{"compound": "cubic GaAs(110) with a tetragonal ZnSnAs2(110) overlayer", "method": "r²SCAN+rVV10", "remark": "not checked against measurements", "valence band step from GaAs to ZnSnAs2 [eV]": 0.11, "conduction band step from GaAs to ZnSnAs2 [eV]": -0.54}
{"compound": "C in place of Ge or Si at the interface of SiO2 on Si0.5Ge0.5(001)", "system": "1.62×10¹⁴ per cm²", "method": "HSE", "remark": "an idealized interface; this method failed its lab check", "energy to transfer the dopant from the Si0.5Ge0.5 interior to the interface [eV]": -0.96, "dopant-induced potential step at the SiO2/Si0.5Ge0.5 interface (positive when SiO2 bands rise relative to Si0.5Ge0.5) [eV]": -0.02}
{"compound": "film of trigonal Mg(OH)2(0001) on rutile IrO2(101)", "method": "r²SCAN+rVV10", "remark": "this method missed its lab check", "film-normal component of the film material's bulk static dielectric tensor": 4.10, "optical dielectric constant of the film's bulk crystal along the film normal": 2.56}
{"compound": "film of tetragonal BiOF(001) on cubic Lu2O3(100)", "method": "r²SCAN+rVV10", "work of separation W_sep [J/m^2]": 1.01, "shortest interatomic distance across the interface [Å]": 2.14, "interface dipole (ID) [eV]": -0.30}
{"compound": "TiAl(101) on top of Al2O3(11−20) (corundum type)", "method": "r²SCAN+rVV10 with HSE06 band edges", "n-type SBH [eV]": 3.03}
{"compound": "InAlAs2(001) covered by VB", "method": "r²SCAN", "specific interfacial energy [J/m^2]": 2.17}
{"compound": "Fd-3m Ge(110) on Fd-3m ZnAl2S4(110)", "method": "r²SCAN+rVV10", "work of separation W_sep [J/m^2]": 0.88, "shortest interatomic distance across the interface [Å]": 2.29, "interface dipole (ID) [eV]": -0.53}
{"compound": "Ta(110) on top of O-terminated delafossite-structured PdCoO2(0001)", "method": "r²SCAN+rVV10", "remark": "this method failed its lab check", "work of separation W_sep [J/m^2]": 5.28, "work of adhesion (capped at twice the metal surface energy) [J/m^2]": 5.28, "Young's contact angle [°]": 32}